{"compound": "Ti2Pd2GaBi", "space_group": "I-42d, tetragonal", "system": "neutral titanium on the bismuth site, 24 atoms per supercell", "method": "DFT-r2SCAN", "mean outward relaxation of the nearest neighbours around the defect [Å]": -0.199, "max. displacement of host atoms [Å]": 0.204}